Computed values

compound; case; theory; remark; result
otherwise clean Si(001) 2×1; "reaction SnCl3* → SnCl2* + Cl* (decomposition of an adsorbed fragment; the group's Cl moves to a surface Si atom that is three or more bonds from its site, and its Sn atom bonds to a surface Si atom that is three or more bonds from its site) at neighbouring atoms of two dimers in one row (Si-SnCl3 and Si-Cl), simulation cell of area 2.36 nm²"; RPBE//r2SCAN+rVV10; "not checked against measurements; a state with two lone dangling bonds may have a lower, spin-polarized form; the surface rearranged as it relaxed"; reaction energy (E_products − E_reactants) -0.05 eV
LaF3 surface with (0001) orientation; ligand transfer F* + SiHCl(CH3)2 → H* + SiFCl(CH3)2, which hands H to a top La atom (originally bonded to 9 F), cell area 1.33 nm²; ωB97M-V//r2SCAN+rVV10; "not checked against measurements; a ligand lies under the surface in that form"; reaction energy with the surface in its lowest-energy configuration found, separated reactants to separated products 0.86 eV